| Crystal | Case | Functional | Remark | Zr 3d5/2 chemical shift referenced to the substrate's own Zr 3d5/2 line [eV] |
|---|---|---|---|---|
| OH-terminated m-ZrO2(-111) (4.5 bridging OH nm⁻²) | surface Zr atom (bonded to 6 O, and to Cl of the adsorbate; 1.6 Å below the adsorbate-free surface's top heavy atom) beside the adsorbed product of the step O-H* + TaCl5 → O-TaCl4* + HCl, surface concentration Γ = 0.75 nm⁻² | HSE06 ΔSCF on r2SCAN+rVV10 geometries | its lab check passed, but had no case like this; the product may have lower forms; less sure for a transition metal in a compound | -0.21 |